Calculated properties

## SnGeSeTe in Pmc21
DFT-LDA results
mean atomic volume: 26.1 Å^3/atom

## Sr2HfSnO6 in C2/m, (001)-plane biaxial strain: -1%
DFT (PBE) results
mean atomic volume: 13.6 Å^3/atom

## ZrTiSi2 in P21/m, (100)-plane biaxial strain: -1.5%
DFT (PBEsol) results
mean atomic volume: 15.6 Å^3/atom

## InGa3O6 in Cm
DFT (PBE) results
mean atomic volume: 11.7 Å^3/atom